Simulation summary

Within r2SCAN+rVV10, Mg2P2O6·10H2O (P-1, triclinic) is found to have a volume per atom of 8.8 Å³ per atom. Within r2SCAN, Zr2(CN2)N2 (P-3m1, trigonal) is found to have a ρ of 4.73 g/cc, an energy above the lowest-energy combination of other phases of -75 meV atom⁻¹ and a cohesive energy per atom of 6.73 eV per atom. Measurements on ThC (Fm-3m) find a formation enthalpy of -29.6 kcal/mol (298.15 K, combustion calorimetry). the thorium carbide ThC (P63/mmc, hexagonal) was studied in r2SCAN, where its E_form equals -0.34 eV per atom. Within r2SCAN, intermetallic Ti3Mo (Pm-3n, cubic) is found to have an E_form of 0.13 eV per atom. the strontium iron antimonide SrFe4Sb12 (Im-3, cubic) was studied in r2SCAN, where its ρ equals 7.50 g/cc, its energy above the lowest-energy combination of other phases equals 41 meV atom⁻¹, its cohesive energy per atom equals 3.10 eV per atom and its density of states at the Fermi level equals 0.27 per eV per atom. Within r2SCAN+rVV10, CdI2Cl3 (P-1, triclinic) is found to have a K_0 of 14 GPa. the yttrium aluminum arsenide YAlAs2 (Pmn21, orthorhombic) was studied in r2SCAN+rVV10, where its E_form equals -1.11 eV per atom. the magnesium gold indium selenide MgAuInSe2 (P-3m1, trigonal) was studied in r2SCAN+rVV10, where its E_form equals -0.78 eV per atom.